DFT results

PET-OMat-S (machine-learned potential) run on B5PAs3Sb in R3m finished: shear modulus (VRH average) = 109.7 GPa, VRH Young's modulus = 254.3 GPa, elastic stiffness coefficient c11 = 275.7 GPa, elastic stiffness coefficient c12 = 51.55 GPa, elastic stiffness coefficient c13 = 39.88 GPa, elastic stiffness coefficient c33 = 303.7 GPa
PET-OMat-S (machine-learned potential) run on orthorhombic FeSSe in Pmn2_1 finished: shear modulus (VRH average) = 104.1 GPa, VRH Young's modulus = 247.7 GPa, Poisson's ratio νH in the Hill approximation = 0.190, longitudinal sound velocity vl (polycrystalline) = 6.659 km s⁻¹, aggregate shear-wave velocity VS = 4.120 km s⁻¹, θD from the mean sound velocity = 547.8 K
PET-OMat-S+D3(BJ) (machine-learned potential) run on tetragonal Ag2AlGaO4 in I-4 (remark: doubtful: the cell is unstable against strain in DFT) finished: shear modulus (VRH average) = 25.86 GPa, VRH Young's modulus = 71.97 GPa, elastic stiffness coefficient c11 = 154.7 GPa, elastic stiffness coefficient c12 = 103.2 GPa, elastic stiffness coefficient c13 = 97.72 GPa, elastic stiffness coefficient c33 = 112.6 GPa
MACE-MPA-0 (machine-learned potential) run on tetragonal AgAu3Cu2 in P4/mmm finished: shear modulus (VRH average) = 30.15 GPa, VRH Young's modulus = 83.46 GPa, elastic stiffness coefficient c11 = 150.1 GPa, elastic stiffness coefficient c12 = 95.83 GPa, elastic stiffness coefficient c13 = 113.1 GPa, elastic stiffness coefficient c33 = 135.9 GPa
PBEsol run on rhombohedral Al5As2P2Sb in R3m finished: shear modulus (VRH average) = 38.83 GPa, VRH Young's modulus = 98.75 GPa, elastic stiffness coefficient c11 = 130.9 GPa, elastic stiffness coefficient c12 = 45.63 GPa, elastic stiffness coefficient c13 = 38.40 GPa
rVV10 run on triclinic AlBr5ClLu in P1 finished: shear modulus (VRH average) = 8.92 GPa, VRH Young's modulus = 22.96 GPa, maximum zone-centre phonon frequency ω_max of the modelled cell = 304.4 cm-1, energy of mixing ΔE_mix (reference states: LuAlCl6 and LuAlBr6, both in space group C2) = 0.710 meV/atom, Poisson's ratio νH in the Hill approximation = 0.288
rVV10 run on AuSeO3 in P-1 finished: shear modulus (VRH average) = 11.24 GPa, VRH Young's modulus = 29.66 GPa, Poisson's ratio νH in the Hill approximation = 0.320
PET-MAD-S 1.6 (machine-learned potential) run on monoclinic Ge2Si3Sn3 in Cm finished: shear modulus (VRH average) = 33.10 GPa, VRH Young's modulus = 83.93 GPa, maximum zone-centre phonon frequency ω_max of the modelled cell = 358.3 cm-1, energy of mixing ΔE_mix (reference states: Si3Ge and Sn3Ge, both in space group C2/m) = 97.83 meV/atom, Poisson's ratio νH in the Hill approximation = 0.268, Vickers hardness predicted by an empirical model = 4.998 GPa